NbC (space group Fm-3m), in tension along [100], other stresses relaxed by r2SCAN (remark: past the first instability in r2SCAN) => separation of the niobium–carbon neighbours most extended by the load at 7.5% applied tensile strain 2.409 Å, separation of the niobium–carbon neighbours most extended by the load at 10% applied tensile strain 2.465 Å, separation of the niobium–carbon neighbours most extended by the load at 12.5% applied tensile strain 2.521 Å, separation of the niobium–carbon neighbours most extended by the load at 15% applied tensile strain 2.577 Å, separation of the niobium–carbon neighbours most extended by the load at 17.5% applied tensile strain 2.633 Å, separation of the niobium–carbon neighbours most extended by the load at 20% applied tensile strain 2.689 Å